Compound & Theory & Remark & C-C distance in the transition state (breaking bond) [Å] & Magnitude of the transition state's imaginary frequency (rigid slab) [cm-1] & Net Bader charge on the adsorbate in the transition state [e] & Zero-point correction to the forward barrier [eV] \\
\hline
surface reaction CH$_3$CCHCCH$_2$* → CH$_2$CCH* + CH$_3$C* on θ-phase CuAl$_2$(101) (Al/Cu termination) & rev-vdW-DF2 & the surface itself rearranges; a much lower path may exist & 2.08 & 185 & -3.70 & -0.11 \\
scission of surface-bound CHCHC into surface-bound C$_2$H$_2$ and a carbon adatom on the Al termination of NiAl(100) & rev-vdW-DF2 & - & 2.05 & 216 & -3.96 & -0.07 \\
scission of surface-bound CCHCHC into surface-bound CHCHC and a carbon adatom on the Al termination of Ni$_2$Al$_3$(10$\bar{1}$1) & rev-vdW-DF2 & - & 2.33 & 267 & -4.74 & -0.06 \\